Formula, Symmetry, Functional, Energy below which phonons contribute half of the electrical resistivity at 77 K [meV]
orthorhombic Ti₂BN, Cmcm, r²SCAN, 24